Crystal; Symmetry; Case; Theory; Remark; Result
tetragonal lanthanum vanadate; -; Cu-for-vanadium substitution, site fraction 1/6; r²SCAN+D3(BJ); -; "net spin moment of the cell 4 μB; largest spin moment on one atom 1.158 μB"
CdZn5SSe5; P3m1; neutral vacancy on the Zn sublattice (site 5 of 5), 36-atom supercell; DFT-PBEsol; doubtful: the moment doesn't fit the electron count, so bands are partly filled on this k-mesh; "net spin moment of the cell 0.522 μB; largest spin moment on one atom 0.057 μB"
WPt9In2; P4/mmm; Co-for-Pt substitution (site 3 of 4), site fraction 1/18; DFT-PBEsol; doubtful; net spin moment of the cell 1.347 μB
α-MoO3; Pnma; Pd substituting for Mo, 25% Pd; DFT (LDA); -; "net spin moment of the cell 2.056 μB; largest spin moment on one atom 0.874 μB"
KMgCuS2; P-1; As-for-S substitution, site fraction 1/12; DFT-r2SCAN; -; "net spin moment of the cell 1 μB; largest spin moment on one atom 0.220 μB"
Y3SbO7; Cmcm; Hf-for-Y substitution (8-fold site), site fraction 1/12; DFT-PBEsol; doubtful: two programs disagree under PBEsol; net spin moment of the cell 0.926 μB
Mg4AlTaO8; F-43m; W-for-Ta substitution, site fraction 1/4; DFT-r2SCAN; -; net spin moment of the cell 1 μB
CsVCl6; F-43m; S-for-Cl substitution, site fraction 1/24; DFT-PBEsol; -; "net spin moment of the cell 1 μB; largest spin moment on one atom 0.242 μB"
Al8P5Sb3; Amm2; neutral vacancy on the Sb sublattice (site 1 of 2), 32-atom supercell; rSCAN; -; "net spin moment of the cell 1 μB; largest spin moment on one atom 0.085 μB"
MgCdS2; P3m1; neutral vacancy on the Mg sublattice (site 1 of 3), 48-atom supercell; DFT-PBEsol; doubtful: the moment doesn't fit the electron count, so bands are partly filled on this k-mesh; "net spin moment of the cell 1.761 μB; largest spin moment on one atom 0.364 μB"
Co2B2O5 (cobalt pyroborate); P-1; Fe-for-Co substitution (site 2 of 2), site fraction 1/8; r²SCAN+rVV10; -; "net spin moment of the cell 25 μB; largest spin moment on one atom 3.563 μB"
zinc-blende ZnPo; -; neutral native Zn interstitial, 32-atom supercell; DFT (LDA); -; "net spin moment of the cell 0.000 μB; largest spin moment on one atom 0.000 μB"
Mo3VSeTe7; P3m1; Br-for-Te substitution (site 6 of 7), site fraction 1/21; r²SCAN+rVV10; doubtful; "net spin moment of the cell 4 μB; largest spin moment on one atom 1.562 μB"
Sr2PrSbO6; P2_1/c; neutral vacancy on the Pr sublattice, 40-atom supercell; DFT-PBEsol; -; "net spin moment of the cell 3 μB; largest spin moment on one atom 1.081 μB"
CsLaSTe; R3m; neutral vacancy on the Cs sublattice, 28-atom supercell; r²SCAN+rVV10; doubtful: the moment doesn't fit the electron count, so bands are partly filled on this k-mesh; "net spin moment of the cell 0.554 μB; largest spin moment on one atom 0.073 μB"
MgAlNO; Pca21; Cu substituting for Mg, 1 in 8; vdW-DF-cx+U; -; "net spin moment of the cell 1 μB; largest spin moment on one atom 0.681 μB"
LiZrRhSn; F-43m; Ni-for-Rh substitution, site fraction 1/8; WC; doubtful: the smearing may have much effect on the result; "net spin moment of the cell 0.000 μB; largest spin moment on one atom 0.000 μB"
hexagonal La2O3; P-3m1; Cd substituting for La, 1 in 18; DFT-PBEsol; -; "net spin moment of the cell 1 μB; largest spin moment on one atom 0.134 μB"
CaCoS2O8; C2/m; neutral H in an interstitial position, 36-atom supercell; vdW-DF2; -; "net spin moment of the cell 8 μB; largest spin moment on one atom 2.438 μB"
Bi3InSe6; Cm; Hf-for-Bi substitution (site 1 of 3), site fraction 1/9; DFT-PBEsol; doubtful: the moment doesn't fit the electron count, so bands are partly filled on this k-mesh; "net spin moment of the cell 0.856 μB; largest spin moment on one atom 0.189 μB"
L12 FePd3; -; Y-for-Pd substitution, site fraction 1/24; AM05; doubtful; net spin moment of the cell 32.06 μB
Ge2VF8; C2/m; neutral vacancy on the F sublattice (next to 1 Ge and 1 V), 33-atom supercell; rVV10; -; "net spin moment of the cell 4 μB; largest spin moment on one atom 1.097 μB"
Li2O; Pnma; As substituting for O, 1 in 16; DFT-r2SCAN; -; "net spin moment of the cell 1 μB; largest spin moment on one atom 0.350 μB"
LiTaIrAl; F-43m; neutral vacancy on the Ir sublattice, 32-atom supercell; DD-r²SCANH; -; "net spin moment of the cell 1 μB; largest spin moment on one atom 0.096 μB"
Bi3Te2S; P-3m1; Nb substituting for Bi (next to 3 S), 1 in 18; rVV10; doubtful: the moment doesn't fit the electron count, so bands are partly filled on this k-mesh; "net spin moment of the cell 1.674 μB; largest spin moment on one atom 0.579 μB"
Sr5SSe4; I4/mmm; neutral Sr vacancy (next to 4 S and 2 Se), 30-atom cell; r²SCAN+rVV10; doubtful: the moment doesn't fit the electron count, so bands are partly filled on this k-mesh; "net spin moment of the cell 1.523 μB; largest spin moment on one atom 0.717 μB"
Mg3ZnO4; P-43m; N-for-O substitution, site fraction 1/16; r²SCAN+D3(BJ); -; "net spin moment of the cell 1 μB; largest spin moment on one atom 0.526 μB"
CsReF6; R-3; Br-for-F substitution, site fraction 1/18; DFT-PBEsol; -; "net spin moment of the cell 6 μB; largest spin moment on one atom 1.062 μB"
Ga7AlP6As2; Cmm2; neutral P vacancy (site 3 of 3), 32-atom cell; DFT-PBEsol; doubtful; "net spin moment of the cell 0.333 μB; largest spin moment on one atom 0.038 μB"
Zr2N2Se; P6_3/mmc; Ge-for-N substitution, site fraction 1/16; DFT (LDA); doubtful; "net spin moment of the cell 0.010 μB; largest spin moment on one atom 0.002 μB"
BiCrF6; R-3; neutral Bi on the Cr site, 32-atom supercell; AM05; -; "net spin moment of the cell 9 μB; largest spin moment on one atom 2.741 μB"
MgV4O10; P-1; Mo-for-vanadium substitution (4-fold site), site fraction 1/8; DFT-HSE06; -; "net spin moment of the cell 5 μB; largest spin moment on one atom 1.733 μB"